DFT results

r²SCAN predicts that Sr₂Pd₆ZnSi (space group C2/m) has an average Bader charge of Sr of 1.43 e, an average Bader charge of Pd of -0.65 e, an average Bader charge of Zn of 0.18 e and an average Bader charge of Si of 0.88 e. r2SCAN+rVV10 predicts that tetragonal LaBiOS₂ has a Bi 6p orbital occupancy per atom of 2.0, a VBM-referenced center of mass of the occupied Bi 6p partial DOS of -3.35 eV, an O 2p orbital occupancy per atom of 4.7, a VBM-referenced center of mass of the occupied O 2p partial DOS of -1.93 eV, a S 3p orbital occupancy per atom of 4.7 and a VBM-referenced center of mass of the occupied S 3p partial DOS of -1.90 eV. r²SCAN gives Pt₂CuIn₄ (space group R3̄m) a Pt 5d contribution to N(EF) in states per eV per Pt atom of 0.24, a Cu 3d contribution to N(EF) in states per eV per Cu atom of 0.096, an In 5s contribution to N(EF) in states per eV per In atom of 0.090 and an In 5p contribution to N(EF) in states per eV per In atom of 0.42. r²SCAN predicts that Ca6Ag5Si (space group Cmmm) has a density of states at the Fermi energy of 0.53 per eV per atom. r²SCAN predicts that Ag₅AsO₆ (space group C2/m) has a bare plasma frequency ωpl of 1.42 eV, a root-mean-square Fermi velocity of 1.56 ×10⁵ m/s, a ρ·λ of 41.1 ×10⁻¹⁶ Ω m², a lowest free-carrier plasma energy of 1.26 eV, a max. plasma freq. of 1.67 eV and a resistivity–mean free path product along the best axis of 31.3 ×10⁻¹⁶ Ω m². r2SCAN+rVV10 predicts that C2H9N4NaO3S (space group P-1) has a mean Bader atomic volume of sodium of 8.6 Å3, a mean Bader atomic volume of carbon of 8.2 Å3, a mean Bader atomic volume of oxygen of 20.2 Å3, a mean Bader atomic volume of nitrogen of 11.7 Å3, a mean Bader atomic volume of hydrogen of 3.5 Å3 and a mean Bader atomic volume of sulfur of 29.3 Å3. r²SCAN gives Nb15Ru (space group Pm-3m) a mean Bader atomic volume of niobium of 17.5 Å3 and a mean Bader atomic volume of ruthenium of 20.9 Å3. r2SCAN+rVV10 predicts that TlNdP₂S₇ (space group P2₁/c) has an average Bader charge of Tl of 0.70 e, an average Bader charge of Nd of 1.98 e, an average Bader charge of P of 1.63 e and an average Bader charge of S of -0.85 e. In experiments on CdS (hexagonal, P63mc), the electronic permittivity is 5.3 (298 K) and the size of the birefringence is 0.023 (at 589 nm). In experiments on CdS (wurtzite, P63mc), the refractive index is 2.506 (at 589 nm, 293 K). r2SCAN+rVV10 shifted to the HSE06 gap gives CdS (space group I4/m) a zero-frequency electronic refractive index of 2.14, a high-frequency dielectric constant of 4.59, a refractive index at a wavelength of 589 nm of 2.29, a long-wavelength Δn of 0.008, a refractive-index anisotropy at 589 nm of 0.026 and a threshold energy for direct absorption of 1 per micrometer of 2.40 eV. r²SCAN predicts that CaMg₅Sn₂ (space group Immm) has an atomic volume of 26 Å3/atom. r²SCAN gives bodieite (Bi₂(SO₄)(TeO₃)₂) a Te 5p orbital occupancy per atom of 1.9, a VBM-referenced center of mass of the occupied Te 5p partial DOS of -3.86 eV, a S 3p orbital occupancy per atom of 1.2, a VBM-referenced center of mass of the occupied S 3p partial DOS of -6.13 eV, an O 2p orbital occupancy per atom of 5.0 and a VBM-referenced center of mass of the occupied O 2p partial DOS of -2.59 eV. r²SCAN gives Ca₂Zn₁₂Ga₅ (space group R3̄m) a minimum Ga–Ga interatomic distance of 2.50 Å, a minimum Zn–Zn interatomic distance of 2.56 Å, a distance between the nearest zinc and gallium atoms of 2.59 Å and a distance between the nearest calcium and gallium atoms of 3.05 Å. r²SCAN predicts that CaYCu4 (space group Immm) has an interband ε2 at 3 eV of 9.1 and an interband ε2 at 5 eV of 3.9. r²SCAN gives Hf₄Pd₁₅Al (space group P4/mmm) an atomic volume of 16 Å3/atom. r2SCAN+U gives Pb₂MnWO₆ (space group Fm3̄m) an absolute local spin moment on Mn including SOC of 4.19 Bohr magnetons. r²SCAN predicts that Co₅Ir₄ (space group I4/mmm) has a Co 3d contribution to N(EF) in states per eV per Co atom of 0.96 and an Ir 5d contribution to N(EF) in states per eV per Ir atom of 1.07. r²SCAN gives MoPd₁₄Cu (space group P4/mmm) a reflectivity (450 nm) of 66 %, a reflectivity (550 nm) of 70 %, a reflectivity (633 nm) of 74 % and a reflectivity (650 nm) of 75 %. r2SCAN+rVV10 gives C₆H₄O₂N₂ (space group P1̄) a C24 of -1.8 GPa, a C25 of -0.1 GPa, a C26 of -0.6 GPa, a C34 of 12.2 GPa, a C35 of -0.4 GPa and a C36 of 0.4 GPa. r²SCAN predicts that Cu₆Ga₂Al (space group C2/m) has an atomic volume of 12 Å3/atom. r²SCAN predicts that Sc2MgPt (space group P4/mmm) has a calculated band-gap energy of 0.0 eV. r2SCAN shifted to the HSE06 gap gives Cs₂RbKV₂O₇ (space group C2/m) a threshold energy for direct absorption of 1 per micrometer of 5.26 eV, a calculated absorption onset relative to the band gap of 0.12 eV, a threshold energy for direct absorption of 10 per micrometer of 5.27 eV, an α at 589 nm (direct transitions only) of 0.00 per μm and an ideal PCE at 0.5 μm absorber thickness (direct transitions only) of 0.0 %. r2SCAN + spin-orbit coupling predicts that BaGaB₄O₈(OH)·H₂O (space group C2/c) has a SOC-induced valence-band spin splitting of 0.00 meV, a valence-band spin-splitting constant of 0.00 eV Å, a CB spin splitting of 0.00 meV and a k-linear conduction-band spin-splitting coefficient of 0.00 eV Å. r²SCAN predicts that Sr2Pd4InGa3 (space group P-4m2) has a distance between the nearest palladium and gallium atoms of 2.52 Å, a distance between the nearest palladium and indium atoms of 2.68 Å and a distance between the nearest strontium and palladium atoms of 3.33 Å. r2SCAN+U gives CsCeIn₂Br₆ (space group R3) an energy above hull (E_hull) of 49 meV per atom and a crystallographic density Dx of 3.82 g cm⁻³.